FrLa2AgS4 (Cmcm) | r2SCAN+rVV10 | volume 29 Å³ per atom